Calculated properties

When MgFe2Pd9 (I4/mmm) is calculated with r2SCAN, the ΔH_f is -0.26 eV atom⁻¹.